DFT results

NbHfSi2C4 (#156); PET-OMat-S (machine-learned potential); lowest zone-centre optic mode frequency (negative when imaginary): 48.69 1/cm
Al3AgPr (#107); HSEsol; density of states within about 0.2 eV of the Fermi energy: 0.224 states/eV per atom; spin polarisation of the electronic states near the Fermi level: -3.59 %; highest spin moment of any atom: 2.027 μ_B
SnTi3 (#221); DFT-LDA (remark: doubtful); ⟨v_F⟩: 2.004 10⁵ m/s
HfTlAg3S4 (#215); HSE; formation energy: -0.7 eV atom⁻¹
Au7Ag2In2 (C2/m), -0.5% uniaxial strain along [001]; r²SCAN; lattice parameter along the a axis: 9.268 angstrom; lattice constant b: 9.817 angstrom; unit-cell edge length c: 5.317 angstrom; crystallographic density D_x: 14.27 g/cc; nearest-neighbor distance averaged over all atoms: 2.774 angstrom; shortest bond length from Au to its first coordination sphere: 2.734 angstrom
CSe2 (Cmce), at 4.5 GPa; r²SCAN+rVV10; computed lowest direct bandgap: 1.421 eV
TaPt2Te6 (#12); r²SCAN+rVV10; density of states within about 0.2 eV of the Fermi energy: 0.539 states/eV per atom
NbTaZnSb3 (#24); PET-OMat-S (machine-learned potential); compression modulus: 115 GPa